Computed values

formula, space group, system, functional, remark, result
amorphous In-Ga-Zn oxide (In:Ga:Zn = 1:4:1), -, "Zn atom (bonded to 4 O; to 5 O without the defect; 3.34 Å from the defect) at an O vacancy holding two H (charge 0; as two H on metals; the missing O was bonded to 3 Ga; nearest metals Ga at 2.1 Å, Ga at 2.3 Å, Ga at 2.9 Å, Zn at 3.0 Å and Ga at 3.2 Å)", r²SCAN, not checked against measurements; a learned potential made the glass; includes a lasting rearrangement of the glass; with the core hole its sign may differ, "ΔEB(Zn 1s, initial state) with respect to the pristine-film Zn average -0.22 eV; initial-state Zn 1s core-level shift (CLS) from the same atom's binding energy in the pristine structure -0.10 eV"
diamond-cubic Ge, Fd-3m, "Al on Ge's site next to N on Ge's site, at the measured lattice, charge -2, Cs symmetry, atom: the defect's Al, with 1 N and 3 Ge as neighbours", r²SCAN, the cell may be too small, "highest local vibrational mode (LVM) frequency with only this atom allowed to move 396 cm-1; ν̃_E (intermediate-stiffness axis, all other atoms fixed) 291 cm-1; lowest vibrational wavenumber from the single-atom partial Hessian (all other atoms frozen) 271 cm-1"
reaction HfH(Cp)* → HfH* + (Cp)* on Hf/N-terminated HfN(100), -, -, r2SCAN+rVV10//rev-vdW-DF2, this method puts whole depositions too far uphill, "reaction energy E_rxn, non-interacting separate adsorbates 1.23 eV"
an O vacancy near the interface of orthorhombic HfO2(100) on amorphous SiO2, -, "1.9 Å into the amorphous SiO2 from interface 1, total charge 0, reaction: Si-Si + H2 → Si-H + H-Si", r²SCAN, one path at one site in one model; may include a change elsewhere in the stack; not checked against measurements, barrier for the forward reaction 2.38 eV